Task: estimate the r2SCAN+rVV10 result for the reaction AlMe2(OiPr) → AlMe(OiPr)* + Me* (dissociative adsorption) on adsorbate-free Co(0001) (0.84 nm² cell) (remark: the saddle covers only a later part of the step).
Answer: ZPVE correction to the barrier height, referenced to the path's starting point 0.00 eV and ZPE correction to the transition state energy, referenced to the separated reactants -0.02 eV

Q: What does r2SCAN+rVV10 give for the reaction NH2* + H2O → OH* + NH3 (surface group's replacement) on amorphous Si2N2O with 1.7 NH2, 3.4 OH and 3.4 NH per nm² (1.18 nm² cell) (remark: one patch of a glass that a learned potential made)?
A: The change in zero-point energy from the adsorbed initial state to the transition state is -0.10 eV, the ZPE correction to the TS energy (relative to separated reactants) is 0.04 eV and the zero-point correction to the adsorption energy of the unreacted molecule is 0.13 eV.